Computed values

| Formula | Space group | System | Method | Result |
|---|---|---|---|---|
| La2Ag3Si | Pmm2 | on the lattice of La2Pt3Si | GGA-PBEsol | mean distance to the nearest neighbour 2.698 Å; mean distance from the Ag site to its first shell of neighbours 2.523 Å |
| SnHfSe2Te2 | P-3m1, trigonal | -3.6% uniaxial strain along [0001], other dimensions held | r2SCAN+D3(BJ) | mean distance to the nearest neighbour 2.794 Å; shortest distance from Hf to its first shell of neighbours 2.861 Å; longest distance from Hf to its first shell of neighbours 2.861 Å |
| Lu4Ba3O9 | R3, rhombohedral | +1.5% shear strain between [1-100] and [0001] | r²SCAN | mean distance to the nearest neighbour 2.266 Å; shortest distance from O to its first shell of neighbours 2.155 Å; longest distance from O to its first shell of neighbours 2.370 Å |
| Sr4GeSe5 | I4, tetragonal | on the lattice of Ca4GeSe5 | HSE | mean distance to the nearest neighbour 2.827 Å; mean distance from the Sr site to its 6 nearest neighbours 2.979 Å |
| Na2ThP2 | P-3m1 | +4.5% uniaxial strain along [0001], other dimensions held | r²SCAN | mean distance to the nearest neighbour 2.875 Å; shortest distance from P to its first shell of neighbours 2.852 Å; longest distance from P to its first shell of neighbours 3.304 Å |
| Ga4InP4Sb | R3m, rhombohedral | +6.75% shear strain between [11-20] and [1-100] | r²SCAN | mean distance to the nearest neighbour 2.389 Å; shortest distance from Ga to its first shell of neighbours 2.343 Å; longest distance from Ga to its first shell of neighbours 2.565 Å |
| LiHg2BSe4 | I-4 | +3% biaxial strain in the (001) plane, other dimensions held | r²SCAN | mean distance to the nearest neighbour 2.319 Å; shortest distance from Li to its first shell of neighbours 2.571 Å; longest distance from Li to its first shell of neighbours 2.571 Å |
| IrNiRu | I4mm, tetragonal | on the lattice of RuNiCu | r²SCAN | mean distance to the nearest neighbour 2.540 Å; mean distance from the Ir site to its 12 nearest neighbours 2.578 Å |
| AlMo4C2As | P-6m2, hexagonal | on the lattice of Nb4AlC2As | r²SCAN | mean distance to the nearest neighbour 2.323 Å; mean distance from the Mo site to its 3 nearest neighbours 2.162 Å |
| Ag3Cs3As2 | R-3m, rhombohedral | on the lattice of Cs3Ag3P2 | r²SCAN | mean distance to the nearest neighbour 2.965 Å; mean distance from the As site to its 3 nearest neighbours 2.531 Å |
| half-Heusler IrTiAs | - | +1% biaxial strain in the (001) plane, other dimensions held | r²SCAN | mean distance to the nearest neighbour 2.574 Å; shortest distance from As to its first shell of neighbours 2.574 Å; longest distance from As to its first shell of neighbours 2.574 Å |
| ScFe2CrN | P4/mmm, tetragonal | on the lattice of MoFe2ScN | r²SCAN | mean distance to the nearest neighbour 2.158 Å; mean distance from the Cr site to its 2 nearest neighbours 2.056 Å |
| GaIn3P3As | Cm, monoclinic | +2.4% biaxial strain in the (001) plane, other dimensions held | HSE | mean distance to the nearest neighbour 2.521 Å; shortest distance from In to its first shell of neighbours 2.564 Å; longest distance from In to its first shell of neighbours 2.665 Å |
| Ag4PtPd4 | I4/mmm, tetragonal | +2% uniaxial strain along [001], other dimensions held | r²SCAN | mean distance to the nearest neighbour 2.819 Å; shortest distance from Ag to its first shell of neighbours 2.821 Å; longest distance from Ag to its first shell of neighbours 2.902 Å |
| V2Nb2CN3 | P4mm | on the lattice of Ti2Nb2CN3 | r²SCAN | mean distance to the nearest neighbour 2.089 Å; mean distance from the V site to its 6 nearest neighbours 2.155 Å |
| AlB4N5 | I-4, tetragonal | +4.5% biaxial strain in the (001) plane, other dimensions held | r²SCAN | mean distance to the nearest neighbour 1.644 Å; shortest distance from B to its first shell of neighbours 1.614 Å; longest distance from B to its first shell of neighbours 1.670 Å |
| SnTi2 | I4/mmm, tetragonal | on the lattice of Hf2Sn | GGA-PBEsol | mean distance to the nearest neighbour 3.005 Å; mean distance from the Ti site to its 14 nearest neighbours 3.223 Å |
| MoAl2 | P2/m | on the lattice of TiAl2 | r²SCAN | mean distance to the nearest neighbour 2.658 Å; mean distance from the Mo site to its 12 nearest neighbours 2.830 Å |
| In3CoBa | Pm-3m, cubic | on the lattice of BaRuIn3 | r²SCAN | mean distance to the nearest neighbour 2.807 Å; mean distance from the Co site to its 6 nearest neighbours 2.593 Å |
| ordered Mg0.2Cd0.8Te | R3m, rhombohedral | +2.25% uniaxial strain along [1-100], other dimensions held | HSE | mean distance to the nearest neighbour 2.846 Å; shortest distance from Te to its first shell of neighbours 2.815 Å; longest distance from Te to its first shell of neighbours 2.872 Å |
| Hg2Mn2MgTe5 | Imm2, orthorhombic | on the lattice of MgCd2Hg2Te5 | HSE | mean distance to the nearest neighbour 2.819 Å; mean distance from the Mn site to its 4 nearest neighbours 2.801 Å |
| VTa2N3 | Cm, monoclinic | on the lattice of Ta2NbN3 | r²SCAN | mean distance to the nearest neighbour 2.198 Å; mean distance from the V site to its 6 nearest neighbours 2.220 Å |
| ZnIr2Y | R3m, rhombohedral | on the lattice of YCo2Zn | GGA-PBEsol | mean distance to the nearest neighbour 2.502 Å; mean distance from the Ir site to its 6 nearest neighbours 2.476 Å |
| AgCuTl2S4 | I-42m | +3.6% biaxial strain in the (001) plane, other dimensions held | r²SCAN | mean distance to the nearest neighbour 2.448 Å; shortest distance from Tl to its first shell of neighbours 2.649 Å; longest distance from Tl to its first shell of neighbours 2.649 Å |
| MgHg3S2Se2 | R-3m | on the lattice of MgPb3S2Se2 | r²SCAN | mean distance to the nearest neighbour 2.930 Å; mean distance from the Hg site to its 6 nearest neighbours 2.995 Å |
| LiKO | Cmce, orthorhombic | +0.75% shear strain between [100] and [010] | r²SCAN | mean distance to the nearest neighbour 2.173 Å; shortest distance from K to its first shell of neighbours 2.801 Å; longest distance from K to its first shell of neighbours 3.436 Å |
| AlGa3InN5 | R3m, rhombohedral | +1.6% biaxial strain in the (0001) plane, other dimensions held | HSE | mean distance to the nearest neighbour 1.955 Å; shortest distance from Ga to its first shell of neighbours 1.930 Å; longest distance from Ga to its first shell of neighbours 1.997 Å |
| B3As2Sb | I-4m2, tetragonal | +6.75% shear strain between [001] and [110] | r²SCAN | mean distance to the nearest neighbour 2.091 Å; shortest distance from B to its first shell of neighbours 2.068 Å; longest distance from B to its first shell of neighbours 2.255 Å |
| Au5Sr | P6/mmm, hexagonal | on the lattice of SrPt5 | r²SCAN | mean distance to the nearest neighbour 2.764 Å; mean distance from the Au site to its first shell of neighbours 2.700 Å |
| CdCuAgSiTe4 | I-4, tetragonal | +2% biaxial strain in the (110) plane, other dimensions held | HSE | mean distance to the nearest neighbour 2.642 Å; shortest distance from Te to its first shell of neighbours 2.556 Å; longest distance from Te to its first shell of neighbours 2.922 Å |
| BiPbLi | P4/nmm, tetragonal | on the lattice of LiPbSb | GGA-PBEsol | mean distance to the nearest neighbour 2.947 Å; mean distance from the Bi site to its 9 nearest neighbours 3.098 Å |
| kesterite CZTSe | I-4, tetragonal | +2% biaxial strain in the (001) plane, other dimensions held | r²SCAN | mean distance to the nearest neighbour 2.474 Å; shortest distance from Cu to its first shell of neighbours 2.446 Å; longest distance from Cu to its first shell of neighbours 2.454 Å |